Calculated properties

According to rev-vdW-DF2, trigonal LaGe2SbTe5 (space group P3m1) (cell parameters taken from YGe2SbTe5) has an average nearest-neighbour interatomic distance of 2.993 Å and a ⟨d_NN⟩ (La site, 6-fold coordination) of 3.175 Å.

At the PBEsol level, PtPd2NiSi4 (space group Pm) (+3% uniaxial strain along [010], other dimensions held) shows an average nearest-neighbour interatomic distance of 2.387 Å, a d_min(Pt–first shell) of 2.366 Å and a longest Pt–X distance (X = first-shell neighbor) of 2.874 Å.